Calculated properties

1. MgSe (magnesium selenide), film with its surfaces parallel to the (112̄0) planes, about 8 Å thick, with Te for the outermost Se: HSE06 hybrid DFT ionization potential (IP) 6.63 eV
2. TiSiC2 (P3m1): GGA-PBE (remark: doubtful) ε(0) 22.1